First-principles data

* 4H-SiC, Be atom occupying a Si lattice site next to a Sc atom occupying a Si lattice site, most stable configuration of each charge state: DD-r2SCAN (remark: not checked against measurements) relaxation volume (charge -2, Fermi level at the valence band top) 8.1 Å³, relaxation volume (charge -2, Fermi level at the conduction band bottom) 7.1 Å³, slope of the formation energy with tensile biaxial strain in the (001) plane (charge -2, Fermi level at the valence band top) -250 meV/%, slope of the formation energy with tensile strain under uniaxial stress along [100] (charge -2, Fermi level at the valence band top, minimum over orientations) -100 meV/%, slope of the formation energy with tensile strain under uniaxial stress along [100] (charge -2, Fermi level at the valence band top, maximum over orientations) -99 meV/%
* diamond-cubic Ge, substitutional In next to substitutional N, most stable configuration of each charge state: DD-r2SCAN relaxation volume (charge 0) -15.4 Å³, slope of the formation energy with tensile biaxial strain in the (001) plane (charge 0) 92 meV/%, slope of the formation energy with tensile strain under uniaxial stress along [110] (charge 0, minimum over orientations) 41 meV/%, slope of the formation energy with tensile strain under uniaxial stress along [110] (charge 0, maximum over orientations) 49 meV/%
* CaF2 [Fm-3m], Ga on Ca's site next to a vacancy of Ca, in the lowest form on its migration path: HSE06 (remark: a rival form or path lies close; not checked against measurements) relaxation volume (charge -1, Fermi level at the valence band top) 11.1 Å³, relaxation volume (charge -1, Fermi level at the conduction band bottom) -1.1 Å³
* ferroelectric orthorhombic HfO2, Sr atom occupying a Hf lattice site next to a Ta atom occupying a Hf lattice site, most stable configuration of each charge state: r2SCAN (remark: not checked against measurements) relaxation volume (charge -2, Fermi level at the valence band top) 13.7 Å³, relaxation volume (charge -2, Fermi level at the conduction band bottom) 10.2 Å³